DFT results

monoclinic Al3Cu2La2 [No. 12] by r²SCAN → D(EF) 0.53 per eV per atom